DFT results

LDA run on trigonal ordered In0.125Ga0.875Te0.5S0.5 [P3m1], arsenic substituting for tellurium (AsTe) (site 2 of 4), 1 in 12 (remark: doubtful: it includes the strain energy of another functional's geometry) finished: substitutional energy = 0.74 eV
TM run on rhombohedral PdZnF6 [R-3], cadmium substituting for zinc (CdZn), 1 in 4 (remark: doubtful: it includes the strain energy of another functional's geometry) finished: substitutional energy = 0.42 eV
r2SCAN run on cubic YAg5 [F-43m], zinc substituting for silver (ZnAg) (6-fold site), 1 in 20 finished: substitutional energy = -0.40 eV
PBEsol run on Sr2Cu4GeP3 [P-4m2], Sb substituting for P (4-fold site), 1 in 12 finished: substitutional energy = 0.44 eV
r2SCAN run on trigonal Ru3Co4Ge2Si2 [P3m1], iron substituting for ruthenium (FeRu) (7-fold site), 1 in 9 finished: substitutional energy = -0.03 eV
MS0 run on chalcopyrite cadmium germanium phosphide, rhenium substituting for cadmium (ReCd), 1 in 10 (remark: doubtful: it includes the strain energy of another functional's geometry) finished: substitutional energy = 2.56 eV
r2SCAN run on triclinic La6Sb2AsTe3 [P-1], potassium substituting for lanthanum (KLa) (next to 2 As, 1 Sb and 3 Te), 1 in 18 finished: substitutional energy = 1.33 eV
r2SCAN run on B2 ruthenium aluminide [Pm-3m], yttrium substituting for ruthenium (YRu), 1 in 16 finished: substitutional energy = 1.64 eV
r2SCAN run on orthorhombic Sr2MgRh4As3 [C222], ruthenium substituting for rhodium (RuRh) (site 2 of 3), 1 in 12 finished: substitutional energy = 0.37 eV
PBEsol run on trigonal ordered Ga0.75Al0.25As [P3m1], bismuth substituting for arsenic (BiAs) (site 1 of 4), 1 in 16 finished: substitutional energy = 1.13 eV
MACE-MPA-0 (machine-learned potential) run on trigonal MgCd5Se2Te4 [P3m1], arsenic substituting for tellurium (AsTe) (site 3 of 4), 1 in 12 finished: substitutional energy = 1.00 eV
LDA run on BaAu2P4 [Fddd], Pb substituting for P, 1 in 16 (remark: doubtful: it includes the strain energy of another functional's geometry) finished: substitutional energy = 1.50 eV